crystal & case & method & remark & change in the mean O 1s − In 3d binding energy difference relative to crystalline In2O3 [eV] & Δ[EB(O 1s) − EB(Ga 2p)] (mean binding energies, relative to crystalline β-Ga2O3) [eV] & change in the mean O 1s − Zn 2p binding energy difference relative to crystalline ZnO [eV] \\
\hline
a-InGaZnO4 model prepared by cooling at 3 K/ps & defect-free, quenched sample 5 & HSE06 ΔSCF on r2SCAN geometries & such values missed their lab check; a learned potential made the glass & 0.16 & -0.24 & -0.11 \\